First-principles data

## amorphous InGaO_x (In/Ga = 2/1), O atom (bonded to 1 In and 2 Ga; to 3 In and 1 Ga without the defect; 2.45 Å from the defect) at an O vacancy with one H 2.6 Å away (charge -1; as H on metal; the missing O was bonded to 3 In and 1 Ga; the metals nearest to the vacant site are In at 1.7 Å, Ga at 2.2 Å, In at 2.2 Å, Ga at 2.5 Å and Ga at 3.5 Å)
r2SCAN results
remark: not checked against measurements; a learned potential made the glass; metals trap two of the electrons, and in HSE06 such forms are almost never as stable as charge +1; without the cell's charged background, about 0.2 eV higher per unit of positive charge; with the core hole its sign may differ
initial-state O 1s core-level binding energy shift relative to the O average in the defect-free film: -0.32 eV
O 1s BE shift (initial state only, same atom, defective minus pristine): -0.19 eV

## amorphous InZnO_x (In/Zn = 2/1), O atom (bonded to 4 In; 3.28 Å from the defect) at an O vacancy with one H 3.7 Å away (charge -1; as H on metal; the missing O was bonded to 1 In and 2 Zn; the metals nearest to the vacant site are Zn at 1.7 Å, In at 1.8 Å, Zn at 1.8 Å, Zn at 3.0 Å and In at 3.4 Å)
r2SCAN results
remark: not checked against measurements; a learned potential made the glass; it may ionize in a larger cell; metals trap two of the electrons, and in HSE06 such forms are almost never as stable as charge +1; without the cell's charged background, about 0.2 eV higher per unit of positive charge; with the core hole its sign may differ
initial-state O 1s core-level binding energy shift relative to the O average in the defect-free film: 0.41 eV
O 1s BE shift (initial state only, same atom, defective minus pristine): -0.16 eV

## amorphous In-Ga-Zn oxide (In:Ga:Zn = 2:3:1), O atom (bonded to 2 In and 1 Ga; 2.80 Å from the defect) at an O vacancy (charge +2; the missing O was bonded to 2 Ga and 1 Zn; nearest metals Zn at 2.2 Å, In at 2.5 Å, Ga at 2.7 Å, Ga at 3.0 Å and Zn at 3.2 Å)
r2SCAN results
remark: not checked against measurements; a learned potential made the glass; without the cell's charged background, about 0.2 eV higher per unit of positive charge; with the core hole its sign may differ
initial-state O 1s core-level binding energy shift relative to the O average in the defect-free film: 0.08 eV
O 1s BE shift (initial state only, same atom, defective minus pristine): -0.21 eV

## amorphous InGaO_x (In/Ga = 1/1), O atom (bonded to 1 In and 2 Ga; 3.70 Å from the defect) at interstitial H (charge +1; as a hydroxyl; nearest metals Ga at 2.5 Å, In at 2.6 Å, In at 2.9 Å, Ga at 3.1 Å and Ga at 3.2 Å)
r2SCAN results
remark: not checked against measurements; a learned potential made the glass; without the cell's charged background, about 0.2 eV higher per unit of positive charge; with the core hole its sign may differ
initial-state O 1s core-level binding energy shift relative to the O average in the defect-free film: -0.41 eV
O 1s BE shift (initial state only, same atom, defective minus pristine): 0.02 eV

## amorphous InZnO_x (In/Zn = 1/5), O atom (bonded to 2 In and 2 Zn; 3.28 Å from the defect) at two interstitial H from a split H2 (charge 0; as one H on metal and a hydroxyl; the metals nearest to either H are Zn at 1.6 Å, Zn at 2.4 Å, Zn at 2.5 Å, In at 2.6 Å and In at 2.7 Å)
r2SCAN results
remark: not checked against measurements; a learned potential made the glass; includes a lasting rearrangement of the glass; with the core hole its sign may differ
initial-state O 1s core-level binding energy shift relative to the O average in the defect-free film: 0.04 eV
O 1s BE shift (initial state only, same atom, defective minus pristine): 0.03 eV

## am-InGaZnO4, O atom (bonded to 3 In and 1 Ga; 3.38 Å from the defect) at an O vacancy holding one H (charge -1; as H on metal; the missing O was bonded to 1 In, 2 Ga and 1 Zn; nearest metals Ga at 1.5 Å, Zn at 1.7 Å, In at 2.4 Å, Ga at 2.5 Å and Ga at 2.9 Å)
r2SCAN results
remark: not checked against measurements; a learned potential made the glass; it may ionize in a larger cell; metals trap two of the electrons, and in HSE06 such forms are almost never as stable as charge +1; without the cell's charged background, about 0.2 eV higher per unit of positive charge; with the core hole its sign may differ
initial-state O 1s core-level binding energy shift relative to the O average in the defect-free film: -0.11 eV
O 1s BE shift (initial state only, same atom, defective minus pristine): 0.06 eV

## amorphous 3:2:1 indium-gallium-zinc oxide, O atom (bonded to 3 In; 3.72 Å from the defect) at interstitial H (charge -1; as H on metal; nearest metals In at 1.8 Å, Ga at 2.5 Å, Zn at 2.7 Å, In at 3.0 Å and Ga at 3.1 Å)
r2SCAN results
remark: not checked against measurements; a learned potential made the glass; usually not the lowest form at this charge; without the cell's charged background, about 0.2 eV higher per unit of positive charge; with the core hole its sign may differ
initial-state O 1s core-level binding energy shift relative to the O average in the defect-free film: -0.58 eV
O 1s BE shift (initial state only, same atom, defective minus pristine): -0.07 eV

## amorphous In-Zn oxide (In:Zn = 5:1), O atom (bonded to 3 In and 1 Zn; 2.83 Å from the defect) at interstitial H (charge -1; as H on metal; nearest metals Zn at 1.7 Å, In at 1.9 Å, In at 2.3 Å, In at 3.1 Å and In at 3.4 Å)
r2SCAN results
remark: not checked against measurements; a learned potential made the glass; usually not the lowest form at this charge; without the cell's charged background, about 0.2 eV higher per unit of positive charge; with the core hole its sign may differ
initial-state O 1s core-level binding energy shift relative to the O average in the defect-free film: 0.24 eV
O 1s BE shift (initial state only, same atom, defective minus pristine): -0.06 eV